Compound; Symmetry; Case; Theory; Result
Ti2V3Pd; R-3m; -; MACE-MPA-0 (machine-learned potential); lowest zone-center optical phonon frequency (negative if imaginary) 112.9 cm⁻¹
La2PtAu; P4/mmm; -; DFT-PBEsol; lowest zone-center optical phonon frequency (negative if imaginary) 50.95 cm⁻¹
Mg4KSb3; R-3m, rhombohedral; +3% biaxial strain in the (0001) plane, other dimensions held; DFT-HSE06; lowest zone-center optical phonon frequency (negative if imaginary) 46.26 cm⁻¹
InHg2AgS4; I-42m, tetragonal; -; SOGGA; lowest zone-center optical phonon frequency (negative if imaginary) 27.72 cm⁻¹
Al2Ga4As5Sb; P3m1, trigonal; -; DFT-r2SCAN; "lowest zone-center optical phonon frequency (negative if imaginary) 37.78 cm⁻¹; isotropic average of the lattice thermal conductivity tensor at 300 K 28.00 W/m·K; in-plane (⊥ c) lattice thermal conductivity at 300 K 32.53 W/m·K; isotopically pure lattice thermal conductivity κ_pure at 300 K, averaged over x, y and z 28.53 W/m·K"
CdSe; I4/m, tetragonal; -; DFT-r2SCAN; lowest zone-center optical phonon frequency (negative if imaginary) 27.23 cm⁻¹
GaIn2Zr; I4/mmm, tetragonal; -; DFT (LDA); lowest zone-center optical phonon frequency (negative if imaginary) 89.47 cm⁻¹
InAg2BSe4; I-4, tetragonal; -; MACE-MPA-0 (machine-learned potential); lowest zone-center optical phonon frequency (negative if imaginary) 31.15 cm⁻¹
BeZn2Se2Te; P3m1; -; DFT-PBEsol; "lowest zone-center optical phonon frequency (negative if imaginary) 50.59 cm⁻¹; mean electronic dielectric constant ε∞ 7.475; zero-frequency electronic refractive index (directional average) 2.734"
Ca4Ba3O7; Immm, orthorhombic; -; MACE-MPA-0 (machine-learned potential); lowest zone-center optical phonon frequency (negative if imaginary) -123.9 cm⁻¹
Sc4SnS7; P-3m1, trigonal; -; rVV10; lowest zone-center optical phonon frequency (negative if imaginary) 19.64 cm⁻¹
Al4Zr5Y; P4/mmm, tetragonal; -; DFT-PBEsol; lowest zone-center optical phonon frequency (negative if imaginary) 48.24 cm⁻¹
AuV2; C2/m, monoclinic; -1.6% uniaxial strain along [001]; DFT-PBEsol; lowest zone-center optical phonon frequency (negative if imaginary) 100.8 cm⁻¹
Cs2TiSe3; Cmcm; -1% biaxial strain in the (010) plane; DFT-r2SCAN; lowest zone-center optical phonon frequency (negative if imaginary) 27.78 cm⁻¹
CsCl-type FeSi; -; +3% biaxial strain in the (001) plane, other dimensions held; DFT-HSE06; lowest zone-center optical phonon frequency (negative if imaginary) 272.6 cm⁻¹
SnAg2BaS2Se2; C2, monoclinic; -1% biaxial strain in the (001) plane; DFT-HSE06; lowest zone-center optical phonon frequency (negative if imaginary) 38.88 cm⁻¹
ZnMgS2; P-4m2, tetragonal; +1% biaxial strain in the (001) plane; DFT-PBEsol; "lowest zone-center optical phonon frequency (negative if imaginary) 101.5 cm⁻¹; mean electronic dielectric constant ε∞ 5.052; zero-frequency electronic refractive index (directional average) 2.248; birefringence (ne − no) -0.044"
B2 AlNi; Pm-3m, cubic; +6.75% shear strain between [001] and [110]; EAM (force field); lowest zone-center optical phonon frequency (negative if imaginary) 285.6 cm⁻¹
GaTa2B; R3m, rhombohedral; -; PET-OMAD-S (machine-learned potential); lowest zone-center optical phonon frequency (negative if imaginary) 107.5 cm⁻¹
Al2Pt4HfY; P-6m2, hexagonal; -; DFT-PBEsol; "lowest zone-center optical phonon frequency (negative if imaginary) 66.14 cm⁻¹; e-ph resistivity at 300 K (I ∥ ab) 17.47 μΩ·cm; c-axis resistivity due to electron-phonon scattering at 300 K 44.04 μΩ·cm; electron-phonon coupling constant λ 0.380; mean free path of electrons at 300 K 7.197 nm"
CuTa; Pmmn, orthorhombic; -; DFT-PBEsol; "lowest zone-center optical phonon frequency (negative if imaginary) 112.8 cm⁻¹; electron-phonon coupling constant λ 0.387; mean free path of electrons at 300 K 7.226 nm"
CuPd2In; Fm-3m; -; DFT-HSE06; lowest zone-center optical phonon frequency (negative if imaginary) 125.0 cm⁻¹
CdAu2SiS4; Pmn21, orthorhombic; -; DFT-r2SCAN; "lowest zone-center optical phonon frequency (negative if imaginary) 23.75 cm⁻¹; mean electronic dielectric constant ε∞ 6.514; zero-frequency electronic refractive index (directional average) 2.552"
WP4; C2/m, monoclinic; -; PET-OMat-S (machine-learned potential); lowest zone-center optical phonon frequency (negative if imaginary) 186.7 cm⁻¹